Calculated properties

r2SCAN molecular dynamics gives one impact of a neutral 5 eV F atom on F-passivated 2×1 Si(100) surface with each dimer atom capped by a single F (incident along the normal, aimed at a point 0.1 Å from the highest Si atom, on a line that passes 0.59 Å from F 1.5 Å above the top and 0.10 Å from Si at the top, slab at 0 K, depths below the host's highest atom, negative above it) (remark: the total energy wasn't well conserved; one trajectory, not a mean) a kinetic energy of the projectile (at 459.1 fs) of 0.09 eV.